HSE06 (partly with r2SCAN force constants) + T-matrix and Boltzmann transport gives a substitutional tin impurity at the gallium site in ZnInGaO4 [R3m] (ordered model, q = +1, n_def = 1×10²⁰ cm⁻³, without phonon-carrier scattering) (remark: the same calculation in r2SCAN missed its lab check on dopants that give free carriers; the defect's scattering is probably a little low; the real, disordered material conducts heat much less well) a lattice thermal conductivity at 300 K (along c) of 17.2 W/(m K).
HSE06 (partly with r2SCAN force constants) + T-matrix and Boltzmann transport gives substitutional Mn on the C site in 4H-SiC (4H, C(k) site, q = +1, 2 unpaired electrons, off-center Mn resembling an interstitial-vacancy pair, phonon-carrier scattering neglected, defect concentration 1×10²⁰ cm⁻³) (remark: the same calculation in r2SCAN missed its lab check on dopants that give free carriers; the defect's scattering is probably a little low; leaves out scattering by the defect's spin or reorientation; from a small supercell, whose images affect the defect strongly) a lattice thermal conductivity at 300 K (perpendicular to c) of 167 W/(m K) and a lattice thermal conductivity at 300 K (along c) of 150 W/(m K).